compound; case; theory; remark; initial-state In 1s binding-energy shift (relative to its element's mean in the defect-free film) [eV]; initial-state In 1s binding-energy shift (relative to the same atom without the defect) [eV]
low-density amorphous structure of InGaZnO4 at 5.53 grams per cubic centimetre; "In atom (with a share of the trapped electrons; neighbours O at 2.08, 2.27 and 2.52 Å; nearest metal Ga at 2.68 Å; 3.38 Å from the defect) at an O vacancy holding one H (charge -1; as H on metal; the missing O was bonded to 2 In, 1 Ga and 1 Zn; nearest metals Zn at 1.9 Å, Ga at 2.0 Å, In at 2.6 Å, In at 2.8 Å and Ga at 3.2 Å)"; r²SCAN; "not checked against measurements; a learned potential made the glass; metals trap two of the electrons, and in HSE06 such forms are almost never as stable as charge +1; without the cell's charged background, about 0.2 eV higher per unit of positive charge; with the core hole its sign may differ"; 0.22; 0.17